| Crystal | System | Functional | Remark | Energy change on moving the defect from bulk RuAl to the boundary (negative if energetically favourable) [eV] |
|---|---|---|---|---|
| diffusion of the substitutional Mn–V_Ru complex along the [1-10]-axis Σ3 (111) symmetric tilt grain boundary of RuAl (CsCl type) | - | RPBE | not checked against measurements | -0.72 |
| diffusion of the Al vacancy along the coincidence interface of RuAl(110) with N-terminated TiN(111) | 13:21 heterointerface supercell, azimuthal angle 11.3°, misfit strain of 1.7% and -1.2% accommodated in TiN | DFT (PBEsol) | the same calculation in r2SCAN missed its lab check; an idealized interface; not relaxed in its magnetic state | -1.75 |